According to r2SCAN+U, Cr1 Fe1 O6 Te1 in P4$_{2}$nm, No. 102 (at 600 K) has a median phonon MFP for thermal transport of 40 nm, a median velocity of the phonons responsible for heat conduction of 4.1 km s⁻¹ and a median relaxation time τ of the heat carriers of 7.7 ps. At the r2SCAN+rVV10 level, P2 Se6 Ti1 in R3, No. 146 (at 600 K) shows a median phonon MFP for thermal transport of 22 nm, a median velocity of the phonons responsible for heat conduction of 2.0 km s⁻¹ and a median relaxation time τ of the heat carriers of 11 ps. According to r2SCAN+U, NiV2O6 in C2/c (at 600 K) has a median phonon MFP for thermal transport of 1.9 nm, a median velocity of the phonons responsible for heat conduction of 2.8 km s⁻¹ and a median relaxation time τ of the heat carriers of 0.79 ps. According to r2SCAN+rVV10, As1 Sb1 Te3 in C2/m, No. 12 (at 300 K) has a median phonon MFP for thermal transport of 15 nm, a median velocity of the phonons responsible for heat conduction of 1.4 km s⁻¹ and a median relaxation time τ of the heat carriers of 11 ps. At the r2SCAN+U level, Cr2 In1 Mn1 O6 in P1, No. 1 (at 300 K) shows a median phonon MFP for thermal transport of 79 nm, a median velocity of the phonons responsible for heat conduction of 3.8 km s⁻¹ and a median relaxation time τ of the heat carriers of 18 ps. At the r2SCAN+rVV10 level, Ag2 Fe1 Se4 Sn1 in Pmn2$_{1}$, No. 31 (at 300 K) shows a median phonon MFP for thermal transport of 13 nm, a median velocity of the phonons responsible for heat conduction of 1.3 km s⁻¹ and a median relaxation time τ of the heat carriers of 10 ps. According to r2SCAN, BaGe$_{4}$O$_{9}$ (barium tetragermanate) in P321, No. 150 (at 300 K) has a median phonon MFP for thermal transport of 25 nm, a median velocity of the phonons responsible for heat conduction of 2.3 km s⁻¹ and a median relaxation time τ of the heat carriers of 9.3 ps. According to r2SCAN+rVV10, CuHg2GaSe4 in I-42m (at 300 K) has a median phonon MFP for thermal transport of 6.4 nm, a median velocity of the phonons responsible for heat conduction of 1.6 km s⁻¹ and a median relaxation time τ of the heat carriers of 4.0 ps. At the r2SCAN level, Al1 Bi1 Ir1 O6 in P$\bar{3}$1c, No. 163 (at 300 K) shows a median phonon MFP for thermal transport of 21 nm, a median velocity of the phonons responsible for heat conduction of 2.2 km s⁻¹ and a median relaxation time τ of the heat carriers of 10 ps. According to r2SCAN, O6 Ru1 Sr1 V1 in P3, No. 143 (at 300 K) has a median phonon MFP for thermal transport of 21 nm, a median velocity of the phonons responsible for heat conduction of 2.9 km s⁻¹ and a median relaxation time τ of the heat carriers of 7.5 ps. According to r2SCAN+rVV10, In2 Se2 Te1 in I4$_{1}$md, No. 109 (at 300 K) has a median phonon MFP for thermal transport of 46 nm, a median velocity of the phonons responsible for heat conduction of 1.2 km s⁻¹ and a median relaxation time τ of the heat carriers of 37 ps. According to r2SCAN+U, Mn2ScInO6 in R3 (at 300 K) has a median phonon MFP for thermal transport of 60 nm, a median velocity of the phonons responsible for heat conduction of 3.5 km s⁻¹ and a median relaxation time τ of the heat carriers of 13 ps. At the r2SCAN level, Cu1 O24 P6 Sb3 in R3, No. 146 (at 300 K) shows a median phonon MFP for thermal transport of 10 nm, a median velocity of the phonons responsible for heat conduction of 2.8 km s⁻¹ and a median relaxation time τ of the heat carriers of 3.9 ps. At the r2SCAN+rVV10 level, K2 Se4 Si1 Zn1 in Fddd, No. 70 (at 300 K) shows a median phonon MFP for thermal transport of 4.1 nm, a median velocity of the phonons responsible for heat conduction of 1.5 km s⁻¹ and a median relaxation time τ of the heat carriers of 2.5 ps. According to r2SCAN, Y4C7 in P21/c (at 300 K) has a median phonon MFP for thermal transport of 41 nm, a median velocity of the phonons responsible for heat conduction of 3.1 km s⁻¹ and a median relaxation time τ of the heat carriers of 14 ps. According to r2SCAN+rVV10, Ba2 Mn1 S3 in Pnma, No. 62 (at 600 K) has a median phonon MFP for thermal transport of 20 nm, a median velocity of the phonons responsible for heat conduction of 2.2 km s⁻¹ and a median relaxation time τ of the heat carriers of 7.5 ps. At the r2SCAN+U+rVV10 level, Br6 Hf1 V1 in P$\bar{3}$1m, No. 162 (at 600 K) shows a median phonon MFP for thermal transport of 13 nm, a median velocity of the phonons responsible for heat conduction of 2.5 km s⁻¹ and a median relaxation time τ of the heat carriers of 4.8 ps. According to r2SCAN, Cu2MnCr3Se8 in R-3m (at 300 K) has a median phonon MFP for thermal transport of 94 nm, a median velocity of the phonons responsible for heat conduction of 2.2 km s⁻¹ and a median relaxation time τ of the heat carriers of 36 ps. At the r2SCAN level, wurtz-stannite copper zinc silicon sulfide (at 300 K) shows a median phonon MFP for thermal transport of 200 nm, a median velocity of the phonons responsible for heat conduction of 2.7 km s⁻¹ and a median relaxation time τ of the heat carriers of 61 ps. At the r2SCAN level, Ba6 O12 Ru2 Zn1 in C2/m, No. 12 (at 300 K) shows a median phonon MFP for thermal transport of 47 nm, a median velocity of the phonons responsible for heat conduction of 2.5 km s⁻¹ and a median relaxation time τ of the heat carriers of 13 ps. According to r2SCAN, La1 O16 V4 Y3 in C222, No. 21 (at 600 K) has a median phonon MFP for thermal transport of 13 nm, a median velocity of the phonons responsible for heat conduction of 3.4 km s⁻¹ and a median relaxation time τ of the heat carriers of 3.3 ps. According to r2SCAN, K2Zn2Be2Si3O11 in Imma (at 300 K) has a median phonon MFP for thermal transport of 26 nm, a median velocity of the phonons responsible for heat conduction of 3.3 km s⁻¹ and a median relaxation time τ of the heat carriers of 7.8 ps. At the r2SCAN level, La$_{2}$O$_{2}$Te (lanthanum oxytelluride) in P6$_{3}$/mmc, No. 194 (at 300 K) shows a median phonon MFP for thermal transport of 39 nm, a median velocity of the phonons responsible for heat conduction of 2.3 km s⁻¹ and a median relaxation time τ of the heat carriers of 15 ps. At the r2SCAN level, Cu2 S1 Se3 Si1 Zn1 in Cm, No. 8 (at 600 K) shows a median phonon MFP for thermal transport of 75 nm, a median velocity of the phonons responsible for heat conduction of 2.5 km s⁻¹ and a median relaxation time τ of the heat carriers of 25 ps.